DFT results

Compound	Symmetry	Method	Remark	Result
rhombohedral Al1 Co8 Sc3	#160	DFT-r2SCAN	-	log moment slope with log volume 1.24; hydrostatic bulk modulus 138 GPa
tetragonal Hf1 La2 Mg1	#123	DFT-r2SCAN	-	absorption of a small sphere in water (400 to 700 nm) 16 μm²/μm³; absorption of a small sphere in water (700 to 1350 nm) 3.8 μm²/μm³
cubic O6 Ra2 U1 Zr1	#225	r²SCAN+U	-	mean Bader basin volume (Ra) 26.5 Å³; mean Bader basin volume (U) 16.3 Å³; mean Bader basin volume (Zr) 10.0 Å³; mean Bader basin volume (O) 14.6 Å³
monoclinic Ni1 S2 Se1 Y4	#10	DFT-r2SCAN	-	energy of formation -1.70 eV per atom
Ba2YAlS5	Cmc21	r²SCAN+rVV10	-	mean Bader basin volume (Ba) 25.9 Å³; mean Bader basin volume (Y) 14.5 Å³; mean Bader basin volume (Al) 5.5 Å³; mean Bader basin volume (S) 32.4 Å³
orthorhombic Ga4 Mg1 S7	#31	r²SCAN shifted to the HSE06 gap	-	refractive index at long wavelengths 2.23; electronic permittivity 4.97; refractive index at 589 nm 2.33; birefringence at long wavelengths 0.087; birefringence at 589 nm 0.105; Abbe number 18
orthorhombic As1 Cu1 Li2 O4	#31	DFT-r2SCAN	-	distance to the next valence band 0.00 eV
NaY3SiS7	P63	DFT-r2SCAN	-	field gradient Vzz (Si) -0.89 ×10²¹ V/m²; field gradient's asymmetry (Si) 0.00
MgFeSi2O6	C2/c	r²SCAN+U	-	mean electron mass 0.45 electron masses
orthorhombic Au1 Cs1 Pu1 Se3	#63	r²SCAN+rVV10	-	mean electron mass 9.10 electron masses
hexagonal Hf2 Zn6 Zr1	#191	DFT-r2SCAN	metallic, and in good metals electrons carry most of the heat	bulk over shear modulus 1.55; longitudinal sound speed 4.90 km/s; transverse sound speed 2.88 km/s; mean sound speed 3.20 km/s; Debye temperature 372 K; minimum lattice thermal conductivity 0.91 W/(m K)
orthorhombic Bi2 Cs2 Ga1 Li1	#72	r²SCAN+rVV10	-	energy above hull 0.0 meV/atom; cohesive energy 2.41 eV/atom; density 5.81 g/cm³; formation energy with spin-orbit coupling -0.516 eV/atom
cubic Mo1 Nb6 Sn1	#200	DFT-r2SCAN	-	mean Bader charge (Nb) 0.33 e; mean Bader charge (Mo) -0.90 e; mean Bader charge (Sn) -1.06 e
tetragonal Cl3 Np1 O1	#136	r²SCAN+rVV10	-	mean Bader basin volume (Np) 16.7 Å³; mean Bader basin volume (O) 15.9 Å³; mean Bader basin volume (Cl) 31.7 Å³
tetragonal B2 Co2 La1	#139	DFT-r2SCAN	-	mean interband ε2 from 800 to 2500 nm 22
monoclinic NH4ZrF5·H2O	#14	r²SCAN+rVV10 shifted to the HSE06 gap	-	onset of direct absorption at 1 per μm 8.12 eV; calculated onset above band gap 0.03 eV; onset of direct absorption at 10 per μm 8.20 eV; direct absorption at 589 nm 0.00 per μm; efficiency of an ideal solar cell 0.5 μm thick by direct absorption 0.0 %